First-principles data

| Crystal | Symmetry | System | Functional | Remark | Result | observed |
|---|---|---|---|---|---|---|
| SrZnSi | P63/mmc | - | DFT (PBEsol) | without LO-TO splitting | highest Γ-point phonon frequency 294 cm^-1 | - |
| Al4HgAs4S | R3m | - | hybrid DFT (HSE06) | - | computed minimum vertical band gap 2.021 eV; m_h* (harmonic average over directions) 0.265 mₑ | - |
| BaLi2I4 | C2/m | - | PET-OMat-S (machine-learned potential) | - | volume per atom 43.9 Å3/atom | - |
| Ni5InTe | P4/mmm | - | vdW-DF-C09 | - | E_f 0.06 eV/atom | - |
| thallium(I) arsenate (Tl3AsO4) | P63 | - | hybrid DFT (HSE06) | - | E_f -1.08 eV/atom | - |
| CuRh2V | Ama2 | - | r2SCAN+D3(BJ)-ATM+SOC | - | E_f -0.25 eV/atom | - |
| Tl2MgCaBr5Cl | P1 | - | DFT (PBEsol) | - | E_f -1.53 eV/atom | - |
| Ga2Zn3Pd3Ba3Si | Cm | - | r2SCAN+SOC | doubtful: it includes the strain energy of another functional's geometry | E_f -0.53 eV/atom | - |
| MgCd2S2Se | I-4m2 | +1.6% biaxial strain in the (001) plane | PET-MAD-S 1.6 (machine-learned potential) | - | κ_l,avg (300 K) 7.561 W/m-K; 300 K lattice thermal conductivity (LTC) transverse to the c axis 8.472 W/m-K; average lattice thermal conductivity of the isotopically pure crystal at 300 K 7.766 W/m-K | - |
| Cu2GeS2Te | Imm2 | - | DFT (PBEsol) | - | bulk modulus B 75 GPa | - |
| InGaSTe | Pm | - | DFT (PBEsol) | - | m_h* (harmonic average over directions) 0.662 mₑ; arithmetic mean of the Voigt and Reuss shear moduli 17.19 GPa; Young's modulus (Voigt–Reuss–Hill average) 42.41 GPa; Poisson's ratio ν_H in the Hill approximation 0.234; polycrystalline longitudinal sound velocity 2.988 km s⁻¹ | - |
| Ti4Hf2CN3 | C2 | - | r2SCAN+SOC | - | volume per atom 12.5 Å3/atom | - |
| CdPt4Ba | F-43m | -2% equibiaxial strain in (001) | r2SCAN-L | - | electronic density of states near the Fermi level (within about 0.2 eV) 0.725 states/eV per atom; strain energy per atom 9.584 meV atom⁻¹; average in-plane stress (tensile positive) -3.719 GPa | - |
| ScLuSe2 | P4/mmm | - | DFT (PBEsol) | - | direction-averaged ρλ 9.566 10⁻¹⁶ Ω m²; ρλ perpendicular to the c-axis 9.565 10⁻¹⁶ Ω m²; bulk resistivity × MFP, c direction 9.570 10⁻¹⁶ Ω m²; Poisson's ratio ν_H in the Hill approximation 0.318; polycrystalline longitudinal sound velocity 4.324 km s⁻¹; S-wave velocity of the polycrystalline material 2.234 km s⁻¹ | - |
| L21 InAu2Y | - | - | vdW-DF2 | - | electronic density of states near the Fermi level (within about 0.2 eV) 0.519 states/eV per atom | - |
| B6P | R-3m | at 15 GPa | PET-MAD-S 1.6 (machine-learned potential) | - | κ_l,avg (300 K) 168.9 W/m-K; 300 K lattice thermal conductivity (LTC) transverse to the c axis 182.2 W/m-K; κ_L along the c axis at 300 K 142.2 W/m-K; average lattice thermal conductivity of the isotopically pure crystal at 300 K 189.9 W/m-K | B6P (R-3m) at ambient pressure: thermal conductivity = 0.38 W/(cm K) (polycrystal, 298 K, impure oligocrystalline sample); B6P (rhombohedral, R-3m) at ambient pressure: thermal conductivity = 0.38 W/(cm K); B6P (boron carbide type, R-3m) at ambient pressure: thermal conductivity = 38 W/(m K) (polycrystal, 300 K) |
| BeZn3Se4 | P-4m2 | - | DFT (r2SCAN) | - | E_f -0.85 eV/atom | - |
| Cu3AgIr | Cm | +3.6% equibiaxial strain in (001) | hybrid DFT (HSE06) | - | electronic density of states near the Fermi level (within about 0.2 eV) 0.424 states/eV per atom; strain energy per atom 31.49 meV atom⁻¹; average in-plane stress (tensile positive) 9.427 GPa | - |
| AlTa2C | R3m | in the V2AlC lattice | WC | - | electronic density of states near the Fermi level (within about 0.2 eV) 0.244 states/eV per atom; mean magnitude of the group velocity on the Fermi surface 6.957 10⁵ m/s | - |
| AgCa2O6I | R3 | uniaxial strain ε = +1.5% along [1-100] | DFT (r2SCAN) | doubtful: this method may have relaxed the cell to another structure than the given one | volume per atom 14.0 Å3/atom | - |
| GaPt2Sc | P4/mmm | - | TM | - | electronic density of states near the Fermi level (within about 0.2 eV) 0.345 states/eV per atom; mean magnitude of the group velocity on the Fermi surface 6.811 10⁵ m/s | - |
| silver gallium telluride (AgGaTe2) | P1 | - | optB88-vdW | doubtful: it includes the strain energy of another functional's geometry | E_f -0.13 eV/atom | AgGaTe2 (I-42d): formation enthalpy = -140.2 kJ/mol |
| SnV4B2Se | P-6m2 | in the V4SnC2Se lattice | DFT (r2SCAN) | - | electron-phonon resistivity at 300 K 28.9 μΩ cm | - |
| SnSb | R3m | on the lattice of BiSb | DFT (PBEsol) | - | electronic density of states near the Fermi level (within about 0.2 eV) 0.542 states/eV per atom; mean magnitude of the group velocity on the Fermi surface 10.97 10⁵ m/s | - |